Simulation summary

HSE gives a random alloy of AgAl0.875Ga0.125Se2 (space group I-42d) a theoretical band gap of 2.16 eV.